DFT results

Task: estimate the r²SCAN+D3(BJ) result for GeI3 (space group R-3).
Answer: volume 42.8 Å³ per atom

Task: estimate the DFT-PBEsol result for Y5Cu4Ga (space group P4/mmm).
Answer: volume 20.5 Å³ per atom

Task: estimate the hybrid DFT (HSE06) result for BaPt3Cu2 (space group P6/mmm) (-1.2% uniaxial strain along [0001]).
Answer: volume 18.1 Å³ per atom

Q: What does hybrid DFT (HSE06) give for Cd3HgS4 (space group Amm2) (-1.5% biaxial strain in the (010) plane)?
A: The volume is 26.7 Å³ per atom.

Task: estimate the PET-OMat-S (machine-learned potential) result for HfZrTi2N4 (space group R3m).
Answer: volume 10.8 Å³ per atom

Task: estimate the DFT (r2SCAN) result for La2Pd2Cd (space group P4/mbm).
Answer: volume 24.8 Å³ per atom

Q: What does DFT (r2SCAN) give for BaPbSc4O8 (space group F-43m)?
A: The volume is 14.8 Å³ per atom.

Task: estimate the DFT-PBEsol result for Sc2BiSb (space group P3m1) (P3m1 order with 25% unlike pairs).
Answer: volume 25.6 Å³ per atom

Task: estimate the DFT-PBEsol result for B5PAs3Sb (space group R3m) (+2% biaxial strain in the (10-10) plane).
Answer: volume 14.5 Å³ per atom

Task: estimate the PET-OMat-S (machine-learned potential) result for disodium hexafluoroiridate (space group P-31m) (at 2.5 GPa).
Answer: volume 13.3 Å³ per atom

Q: What does DFT (r2SCAN) give for BaCaTi2O6 (space group Pmm2) (+2.4% biaxial strain in the (100) plane)?
A: The volume is 12.7 Å³ per atom.

Task: estimate the DFT-PBEsol result for YAg4In (space group Cmmm).
Answer: volume 20.2 Å³ per atom